Simulation summary

At the r2SCAN+rVV10 level, the band of the bend of OH bonded to Si (mixed with the motion of the slab's own bonds; Si-O stretch of OH bonded to Si; the lower in wavenumber of 2 such; 2 modes per cell) at the reacting site after the step O-HfCl3* + HCOOH → O-HfCl2(O2CH)* + HCl (earlier: HfCl4 binds at O-H and loses Cl as HCl) on (101) surface of α-cristobalite SiO₂ with 4.9 Q³ silanols/nm² (1.6 nm² per periodic cell) (remark: not checked against measurements; the product may have lower forms; less sure, as it couples to atoms that were held) shows an out-of-plane IR intensity per cell of 130 km/mol.

According to r2SCAN+rVV10, the band of the antisymmetric Si-H stretch of SiH2 bonded to C and Si (one mode per cell) at the reacting site after the step Si2H6(g) → Si2H5* + H* (at the two atoms of one dimer (bare Si and bare C)) on clean, 2×1-reconstructed (001) face of silicon (2.4 nm² per periodic cell) (remark: not checked against measurements; the product may have lower forms) has an out-of-plane IR intensity per cell of 1.1 km/mol.